Calculated properties

the elementary step CH3CH(CH3)OH* → CH3CH(CH2)OH* + H* on CO-covered Ru(0001) with 9.8 preadsorbed CO per nm² (lateral cell area: 1.02 nm²) was studied in harmonic transition-state theory on optB88-vdW//rev-vdW-DF2 (remark: the same calculation in rev-vdW-DF2 missed its lab check on clean surfaces' barriers; may be too fast, as any rise to the separated fragments isn't counted), where its log10 of the rate constant of the forward reaction in s⁻¹ at 200 °C equals 1.4, its log10 of the rate constant of the forward reaction in s⁻¹ at 300 °C equals 3.3 and its log10 of the rate constant of the forward reaction in s⁻¹ at 400 °C equals 4.6.
Within harmonic transition-state theory on r2SCAN+rVV10//rev-vdW-DF2, the decomposition of surface-bound CHOH to surface-bound HCO and hydrogen adatom on Rh(100) (remark: the same calculation in rev-vdW-DF2 missed its lab check on barriers; further bonds break past the saddle) is found to have a log10 of the rate constant of the forward reaction in s⁻¹ at 200 °C of 8.9, a log10 of the rate constant of the forward reaction in s⁻¹ at 300 °C of 9.7, a log10 of the rate constant of the forward reaction in s⁻¹ at 400 °C of 10.2 and a log10 of the reverse rate coefficient in s⁻¹ per surface site at 300 °C, for unit coverages of the reacting species of 1.5.
the reaction IrCl3* + Si* → IrCl2* + SiCl* on Ir(111) precovered with 7.8 Si per nm² (1.03 nm² cell) was studied in harmonic transition-state theory on RPBE//rev-vdW-DF2 (remark: the surface itself rearranges; a pose with a barely broken bond is lower; an adsorbed state may be short-lived; it may split as it lands; only an estimate, as no saddle converged; may be too fast, as any rise to the separated fragments isn't counted), where its log10 k_fwd (s⁻¹ per site, unit coverages) at 200 °C equals 12.8, its log10 k_fwd (s⁻¹ per site, unit coverages) at 300 °C equals 12.7 and its log10 k_fwd (s⁻¹ per site, unit coverages) at 400 °C equals 12.7.